Calculated properties

Task: estimate the LAK result for Ge2PtTi (Pmn2_1).
Answer: density of states within about 0.4 eV of the Fermi level 0.400 states/eV per atom

Q: What does DFT-PBE give for KLiNbO6Ta (R3) (2 + 2 superlattice) (remark: doubtful: it includes the strain energy of another functional's geometry)?
A: The formation energy is -2.71 eV/atom.

Q: What does PBE+U give for O4TaV (I-4m2)?
A: The magnetic moment is 0.33 μB/atom.

Q: What does DFT-r2SCAN give for A15 IrMo3?
A: The density of states within about 0.4 eV of the Fermi level is 1.012 states/eV per atom.